Computed values

We ran PBEsol+DMFT on substitutional Cr on the Zn site (Cr_Zn) in sphalerite TeZn (sublattice concentration 1/16) and found that its largest lasting moment of a d shell in the paramagnet is 4.294 μB and its largest instantaneous moment of a d shell is 4.377 μB.